According to r2SCAN with HSE06 band edges, La_Ba in monoclinic Ba2ZnO3 (space group C2/c, No. 15) (8f site at (0.24, 0.1, 0.93), most favorable growth conditions for the defect) has a ΔH_f (E_F = E_VBM + E_g/2) of 0.02 eV.
At the r2SCAN + spin-orbit coupling level, LaZnFeTiO6 (space group Pc) shows a MAE density of 0.060 MJ/m³ and a magnetocrystalline anisotropy energy of 0.045 meV per magnetic atom.
At the r2SCAN meta-GGA level, Au-197 Moessbauer spectrometry of tetragonal NbAuBi (space group I4/mmm, No. 139) shows a ΔE_Q(Au) of 0.38 mm/s, a gold electric field gradient (V_zz) of 3.61 ×10²¹ V/m² and a η of the EFG at Au of 0.00.
At the r2SCAN meta-GGA level, neutral V_Al in chalcopyrite silver aluminum disulfide (Al-rich conditions) (remark: ends as Ag on Al's site beside a vacancy of Ag) shows a formation energy of 5.91 eV.
At the r2SCAN with HSE06 band edges level, Cr_Mg in trirutile magnesium bismuthate (in equilibrium with the host's decomposition products) (remark: further charges may be stable) shows a ΔH_f (E_F = E_VBM + E_g/2) of 0.11 eV.
According to r2SCAN meta-GGA, tetragonal BaIrZnAl2 (space group P4/mmm, No. 123) has an iridium electric field gradient (V_zz) of -2.65 ×10²¹ V/m² and a η of the EFG at Ir of 0.00.
According to r2SCAN with HSE06 band edges, Nb on Ti's site in Al4TiO8 (space group C2/m) (in the growth that favours it most) (remark: further charges may be stable) has an energy of formation for net charge +1 with the electron chemical potential at the VBM of -3.12 eV and an energy of formation for net charge 0 with the electron chemical potential at the VBM of 0.24 eV.
At the r2SCAN + spin-orbit coupling level, orthorhombic Fe5Ga3Ge2 (space group Cmcm, No. 63) shows a MAE density of 0.20 MJ/m³ and a magnetocrystalline anisotropy energy of 0.035 meV per magnetic atom.